| crystal | space group | theory | result |
|---|---|---|---|
| cubic TaRhSr₂O₆ | Fm-3m | HSE06 | electronic contribution to the dielectric constant 4.93; index of refraction (n) 2.22; birefringence Δn 0.000; optical reflectivity at photon energies below Eg 0.144; αel 17.0 Å³ per formula unit |
| hexagonal Ga₂Cs₃F₉ | P6₃/mmc | r²SCAN | frequency ω of the strongest infrared-active mode 532 1/cm; IR intensity of the most intense mode 886 km/mol; total IR intensity 2489 km/mol; maximum polar LO phonon wavenumber 573 1/cm |